Simulation summary

Crystal  Symmetry  System  Method  Remark  Result
rhodium silicide  Pnma, #62  W at the Rh position (W_Rh)  PBEsol on r2SCAN geometries  not checked against measurements  dissolution energy of W with elemental bulk W and Rh as reference states 2.44 eV
hafnium monocarbide  Fm-3m, #225  Ag at the Hf position (Ag_Hf)  RPBE on r2SCAN geometries  not checked against measurements  dissolution energy of Ag with elemental bulk Ag and Hf as reference states 7.33 eV
dimolybdenum carbide  Pbcn, #60  bound F–vacancy pair, with the vacancy on the C site,, F next to 4 Mo and 2 C, including the vacancy's formation, F taken from F2 gas, removed C referred to the pure element  r2SCAN+rVV10 on rescaled r2SCAN geometries  not checked against measurements  solution energy E_sol excluding zero-point energy 0.57 eV; heat of solution with the ZPE correction calculated in r2SCAN 0.62 eV
hafnium diboride  P6/mmm, #191  Ni at the B position (Ni_B), rich limits set by the pure elements or spontaneous vacancies, ignoring other compounds  RPBE on r2SCAN geometries  not checked against measurements; may not be converged with the cell's size  dissolution energy of Ni from bulk Ni (Hf-rich) 0.35 eV; dissolution energy of Ni from bulk Ni (B-rich) 1.82 eV
titanium disilicide  Cmcm, #63  Al in an interstitial position (Al_i)  DFT (r2SCAN)  not checked against measurements; it pushes an atom of Si off its site  solution energy of Al relative to bulk Al 4.23 eV
excess W atom dissolved in fluorosilicate glass (SiOF) at 7% F  -  charge +1, Fermi level at mid-gap, mean over cells' lowest sites  DD-PBE0 on r2SCAN geometries  not checked against measurements; the glass is a bond-switching model  E_sol (ref. free W atom) -1.78 eV
tungsten  Pm-3n, #223  I in an interstitial position (I_i), most stable site, I next to 9 W, host W displaced off the lattice sites, I taken from I2 gas  RPBE on rescaled r2SCAN geometries  not checked against measurements; the small cell strains the interstitial, raising its energy  solution energy E_sol excluding zero-point energy 11.70 eV; heat of solution with the ZPE correction calculated in r2SCAN 11.73 eV
TaSi2  P6222  interstitial P, most stable site, P next to 4 Si and 4 Ta, P taken from P2 gas  r2SCAN+rVV10 on rescaled r2SCAN geometries  not checked against measurements  solution energy E_sol excluding zero-point energy 2.99 eV; heat of solution with the ZPE correction calculated in r2SCAN 3.03 eV
zirconium disilicide  Cmcm, #63  He in an interstitial position (He_i), most stable site, He next to 5 Si, He taken from He gas  r2SCAN+rVV10 on rescaled r2SCAN geometries  not checked against measurements  solution energy E_sol excluding zero-point energy 3.11 eV; heat of solution with the ZPE correction calculated in r2SCAN 3.23 eV
TiTaN2  I4_1/amd, #141  Sn at the Ta position (Sn_Ta), an ordered alloy  PBEsol on r2SCAN geometries  not checked against measurements  dissolution energy of Sn with elemental bulk Sn and Ta as reference states 5.17 eV
cobalt disilicide  Fm-3m, #225  Zn at the Si position (Zn_Si)  optB86b-vdW on r2SCAN geometries  not checked against measurements  dissolution energy of Zn with elemental bulk Zn and Si as reference states 1.20 eV
gallium interstitial in amorphous Ru80P20  -  relaxed from the largest voids, mean over sites  PBEsol on r2SCAN geometries  not checked against measurements; a learned potential made the glass  solution energy referenced to bulk Ga -0.03 eV; solution energy at the saddle point of the lowest-barrier hop, relative to bulk Ga 1.07 eV